First-principles data

We ran PBE on WRuB4 (P-6m2) and found that its volume is 9.3 Å³ per atom.
We ran r2SCAN+rVV10 on CrSb3 (Im-3) and found that its largest atomic moment is 2.97 μB, its magnetisation is 0.33 T, its size of the spin polarisation at Fermi level is 93 % and its lead of parallel spins over the best other order is 6 meV per magnetic atom.
When NiTiO6H6 (R3) is calculated with r2SCAN+U+rVV10, the net moment is 0.00 μB per atom.
When BePaGe (P4/nmm) is calculated with r²SCAN (remark: the magnetic order is undecided), the net moment is 0.00 μB per atom.
We ran PBE on LiBeF3 (lithium trifluoroberyllate) (P212121) and found that its volume is 12.2 Å³ per atom.
We ran r2SCAN+U on Cs3Fe4O8 (P-4) and found that its largest atomic moment is 3.65 μB, its magnetisation is 0.04 T and its lead of parallel spins over the best other order is -226 meV per magnetic atom.
When AlCdCsSe3 (C2221) is calculated with r²SCAN, the density is 4.22 g/cm³ and the energy above competing phases is 40 meV/atom.
When MgZrF6 (magnesium fluorozirconate) (R-3) is calculated with HSE06, the calculated least direct gap is 9.40 eV.
We ran r²SCAN on GaCaSiH (P3m1) and found that its net moment is 0.00 μB per atom.
When RhCuTeSe3 (Pc) is calculated with r²SCAN, the density is 7.32 g/cm³, the energy above competing phases is 16 meV/atom, the cohesive energy is 3.51 eV/atom and the states at Fermi level is 0.28 per eV per atom.
We ran r²SCAN on ScTa4N5 (R-3m) and found that its energy of formation is -1.53 eV per atom.
When Ru2NaAs2 (Pnma) is calculated with PBEsol, the energy of formation is -0.26 eV per atom.
When OsTiLaO6 (Cmm2) is calculated with r²SCAN, the volume is 12.9 Å³ per atom.
We ran PBEsol on TiAlCsO4 (C2/m) and found that its net moment is 0.00 μB per atom.
We ran HSE06 on Mn2NaSbO6 (C2/m) and found that its calculated least direct gap is 2.38 eV.
We ran r²SCAN on VLaBa2O6 (Cmc21) (non-spin-polarized) and found that its energy of formation is -3.21 eV per atom.